Computed values

Compound	Symmetry	Case	Functional	Remark	Result
PbSn4S5	I4/mmm, no. 139	-	HSE06 hybrid DFT	doubtful: the gap is so narrow that the bands may be crossed or inverted	computed minimum direct energy gap 0.125 eV
Si3Ge2Sn	P3m1	+1% uniaxial strain along [1-100]	GFN1-xTB (tight binding)	-	strain energy per atom 0.676 meV atom⁻¹; uniaxial normal stress (compression negative) 0.899 GPa